Calculated properties

At the HSE06 ΔSCF on r2SCAN geometries level, the B_C–Mg_C center in diamond (C) (charge -1, atom: Mg with 12 C at 1.86 to 2.58 Å and 1 B at 1.90 Å, part of the defect) (remark: such values missed their lab check, which had only other elements; one k-point can split like atoms by about 0.3 eV; the frozen core may make Mg's shifts 10 to 20% too large) shows a Mg 2p core-level binding energy shift relative to substitutional Mg on the C site in charge state -2 of 2.58 eV.